[r²SCAN on r²SCAN+rVV10 geometries] a free-standing (101) film of 6 cation layers cut from tetragonal (P42/nmc) Hf0.5Zr0.5O2, indexed on a 3.6 × 3.6 × 5.2 Å cell, Hf and Zr in alternate planes, with 2 H2O taken up on each face, doped with 1 Ge for Hf per 45 Å² cell, dopants in the middle layers (remark: not checked against measurements): ΔE_sol(Ge) (rutile GeO2 in, monoclinic HfO2 out) = 0.235 eV per Ge
[r²SCAN+rVV10] a free-standing (-111) film of 6 cation layers cut from monoclinic (P21/c) ZrO2, with 2 H2O taken up on each face, doped with 1 Ge for Zr per 44 Å² cell, dopants in the second cation layer (remark: not checked against measurements): ΔE_sol(Ge) (rutile GeO2 in, monoclinic ZrO2 out) = 1.016 eV per Ge